DFT results

According to r2SCAN+rVV10, the band of the O-H stretch of hydrogen-bonded OH bonded to Ru and Si (one mode per cell) at the reacting site before the step O-H* + O-Ru(C5H5)* → (O)2Ru* + CpH (earlier: RuCp2 binds at O-H and loses Cp as CpH) on SiO2 (amorphous, surface OH: 4.1 nm⁻²) (cell area 1.5 nm²) (remark: such values missed their lab check in r2SCAN+rVV10; one small patch, and a learned potential made the glass; rough for a hydrogen-bonded group) has an anharmonic vibrational frequency in the Morse approximation of 3123 cm⁻¹. At the r2SCAN+rVV10 level, the band of the O-H stretch of hydrogen-bonded OH bonded to Ga and In (the higher in wavenumber of 2 such; one mode per cell) at the reacting site after the step O-H* + MoO2Cl2 → O-MoO2Cl* + HCl on InGaZnO4 (amorphous, surface OH: 6.9 nm⁻²) (cell area 1.2 nm²) (remark: such values missed their lab check in r2SCAN+rVV10; one small patch, and a learned potential made the glass; the product may have lower forms; rough for a hydrogen-bonded group) shows an anharmonic vibrational frequency in the Morse approximation of 3159 cm⁻¹. According to r2SCAN+rVV10, the band of the antisymmetric N-H stretch of hydrogen-bonded NH2 bonded to Si (one mode per cell) at the reacting site after the step N-H* + HfCl4 → N-HfCl3* + HCl on β-Si3N4(10-10) with 4.5 NH2 and 4.5 NH per nm² (1.3 nm² cell) (remark: such values missed their lab check in r2SCAN+rVV10; the product may have lower forms; rough for a hydrogen-bonded group) has an anharmonic vibrational frequency in the Morse approximation of 3377 cm⁻¹.